orthorhombic NbPS (Immm, No. 71), neutral P self-interstitial, 30-atom cell by AM05 => density of states within about 0.4 eV of the Fermi level 0.445 states/eV per atom
rhombohedral Al7Mg (R-3m, No. 166) by DFT (PBEsol) => density of states within about 0.4 eV of the Fermi level 0.368 states/eV per atom